First-principles data

surface reaction CH3C(ads) + O(ads) → CH2C(ads) + OH(ads) on Mo(110) by rev-vdW-DF2 -> C–H distance in the transition state, breaking bond 1.56 Å, hydrogen-oxygen distance in the activated complex (bond being formed) 1.21 Å, absolute value of the transition-state imaginary frequency, frozen slab 1315 cm^-1, net adsorbate charge at the transition state from Bader analysis -1.76 e, zero-point energy contribution to the forward activation barrier -0.13 eV
the reaction Ru(CH3)Cp(CO)2* + O* → Ru(CH2)Cp(CO)2* + OH* on Ru(0001) by rev-vdW-DF2 -> C–H distance in the transition state, breaking bond 1.44 Å, hydrogen-oxygen distance in the activated complex (bond being formed) 1.27 Å, absolute value of the transition-state imaginary frequency, frozen slab 1475 cm^-1, net adsorbate charge at the transition state from Bader analysis -1.53 e, zero-point energy contribution to the forward activation barrier -0.17 eV
the reaction CH* → C* + H* on Rh(211) by rev-vdW-DF2 -> C–H distance in the transition state, breaking bond 1.37 Å, absolute value of the transition-state imaginary frequency, frozen slab 504 cm^-1, net adsorbate charge at the transition state from Bader analysis -0.49 e, zero-point energy contribution to the forward activation barrier -0.14 eV
reaction Ir(Cp)* + O* → Ir(cyclo[CCHCHCHCH])* + OH* on Ir(111) by rev-vdW-DF2 -> C–H distance in the transition state, breaking bond 1.42 Å, hydrogen-oxygen distance in the activated complex (bond being formed) 1.19 Å, absolute value of the transition-state imaginary frequency, frozen slab 1234 cm^-1, net adsorbate charge at the transition state from Bader analysis -0.42 e, zero-point energy contribution to the forward activation barrier -0.17 eV